Simulation summary

amorphous SiO2 with 1.4 free OH per nm², etch step (*O)2Si(OH)2 + H2O(g) → (*O)Si(OH)3 + *OH (H2O breaking the Si-O back bond, with a neighbouring group of the surface as the proton's relay; once the site has reacted with 1 H2O), at the Si that starts bonded to O at 1.61, O at 1.63, O at 1.63 and O at 1.64 Å, whose 1.63 Å bond breaks, 1.45 nm² cell
functional: r2SCAN+rVV10
remark: one patch of a glass that a learned potential made; one site of one small amorphous model; other bonds change too; the surface is metastable, as it has a lower form
change in the cell's outward dipole (with the products adsorbed, from the surface before the step): -0.20 e Å